Task: estimate the result of a collision-limit estimate on CCSD(T)//PBE0-D3(BJ) for the gas-phase reaction AlMe2(O2CH) → AlMe2 + O2CH (remark: not checked against measurements; a large T1 diagnostic; the program warned about an electronic state).
Answer: log10 of an upper bound on the high-pressure rate constant in s⁻¹ (200 °C) -45.7, log10 of an upper bound on the high-pressure rate constant in s⁻¹ (300 °C) -34.4 and log10 of an upper bound on the high-pressure rate constant in s⁻¹ (400 °C) -26.4

Q: What does a collision-limit estimate on PBE0-D3(BJ) give for the gas-phase reaction Mo(CO)5(CNMe) → Mo(CO)5 + CNMe (CNMe: methyl isocyanide) (remark: not checked against measurements)?
A: The log10 of an upper bound on the high-pressure rate constant in s⁻¹ (200 °C) is -2.9, the log10 of an upper bound on the high-pressure rate constant in s⁻¹ (300 °C) is 0.7 and the log10 of an upper bound on the high-pressure rate constant in s⁻¹ (400 °C) is 3.3.

Task: estimate the result of a collision-limit estimate on CCSD(T)//PBE0-D3(BJ) for the gas-phase reaction Sn(OAc)2 → Sn(OAc) + OAc (remark: not checked against measurements; the program warned about an electronic state).
Answer: log10 of an upper bound on the high-pressure rate constant in s⁻¹ (200 °C) -26.3, log10 of an upper bound on the high-pressure rate constant in s⁻¹ (300 °C) -18.4 and log10 of an upper bound on the high-pressure rate constant in s⁻¹ (400 °C) -12.8

Q: What does a collision-limit estimate on CCSD(T)//PBE0-D3(BJ) give for the gas-phase reaction Zr(SiH3)4 → Zr(SiH3)3 + SiH3 (remark: not checked against measurements)?
A: The log10 of an upper bound on the high-pressure rate constant in s⁻¹ (300 °C) is -2.8 and the log10 of an upper bound on the high-pressure rate constant in s⁻¹ (400 °C) is 0.3.